* bare Cu(111), intact adsorbed InCl3, coverage 1.14 per nm²: r2SCAN on r2SCAN+rVV10 geometries (remark: at best metastable, as a reacted form is lower) work function with the adsorbate 5.34 eV
* bare Ru(0001), band of the rock of CH3 bonded to three Ru (the lower in wavenumber of 2 such; one mode per cell) at the reacting site after the step OMe* → O* + CH3* (earlier: OMe is adsorbed alone), 1.0 nm² cell: DFT (PBEsol) (remark: such values missed their lab check in r2SCAN+rVV10; the product may have lower forms) harmonic wavenumber 416 cm-1
* amorphous In-Zn oxide (In:Zn = 5:1), In atom (bonded to 5 O at 2.05 to 2.50 Å), defect-free, quenched sample 7: DFT (r2SCAN) (remark: such values missed their lab check, which had only other elements; a learned potential made the glass) quadrupole coupling C_Q of ¹¹⁵In 194 MHz, field-gradient asymmetry η 0.71
* AlN:Te (P6₃mc) with [Te] = 6.7×10²⁰ cm⁻³ (1.39% of N sites), neutral dopant superlattice, lattice fixed at the undoped r2SCAN value, Cs site, without SOC: LAK on r2SCAN geometries (remark: not checked against measurements) theoretical mean energy of the second-lowest majority-spin impurity band in the gap (above the valence band edge) 4.03 eV, theoretical bottom of the second-lowest majority-spin impurity band in the gap (above the valence band edge) 3.94 eV, theoretical top of the second-lowest majority-spin impurity band in the gap (above the valence band edge) 4.06 eV, filling of the second-lowest majority-spin impurity band in the gap 100 %, share on Te of the second-lowest majority-spin impurity band in the gap 0.0 %, share on Te's neighbors of the second-lowest majority-spin impurity band in the gap 25 %